Calculated properties

Ba<sub>3</sub>Sr<sub>3</sub>Mo<sub>2</sub>N<sub>8</sub> [P2<sub>1</sub>2<sub>1</sub>2<sub>1</sub>]
functional: r²SCAN shifted to the HSE06 gap
E<sub>onset</sub> (direct absorption, α = 1/μm): 3.19 eV
calculated energy difference ΔE (absorption onset minus band gap): 0.06 eV
E<sub>onset</sub> (direct absorption, α = 10/μm): 3.48 eV
coefficient of direct absorption for 589 nm light: 0.00 per μm
ideal solar cell efficiency η (thickness L = 0.5 μm, direct absorption): 2.9 %

Ca<sub>2</sub>AgAu<sub>4</sub>Sn<sub>3</sub> [P-4m2]
functional: DFT-r2SCAN
D(E<sub>F</sub>) with spin-orbit interaction: 0.37 per eV per atom

AlTi<sub>2</sub>Te<sub>4</sub> [C2/m]
functional: DFT-r2SCAN
net magnetic moment μ: 0.4 μ_B/atom

FePt<sub>3</sub>Ga [C2/c]
functional: DFT-r2SCAN
4p-projected electron count per Ga site in the occupied bands: 2.4
band center ε_4p − E<sub>F</sub> of occupied Ga states: -4.76 eV

Ca2Ni4RhAs3 [P-4m2]
functional: DFT-r2SCAN
net magnetic moment μ: 0.0 μ_B/atom

YNiB4 [Cmmm]
functional: DFT-r2SCAN
avg. Bader charge (Y): 1.79 e
avg. Bader charge (Ni): 0.21 e
avg. Bader charge (B): -0.50 e

Ti<sub>3</sub>CSe [Cmcm]
functional: DFT-r2SCAN
3d-projected electron count per Ti site in the occupied bands: 3.0
band center ε_3d − E<sub>F</sub> of occupied Ti states: -2.40 eV
2p-projected electron count per C site in the occupied bands: 3.4
band center ε_2p − E<sub>F</sub> of occupied C states: -3.75 eV
4p-projected electron count per Se site in the occupied bands: 4.5
band center ε_4p − E<sub>F</sub> of occupied Se states: -5.86 eV

tetragonal F<sub>3</sub>Li<sub>2</sub>Rb [I4/mmm, no. 139]
functional: r²SCAN + SOC
valence-band spin splitting: 0.00 meV
linear-in-k valence-band spin-splitting parameter: 0.00 eV Å
spin-splitting energy ΔE (CB): 0.00 meV
SOC-induced spin-splitting parameter α (conduction band): 0.00 eV Å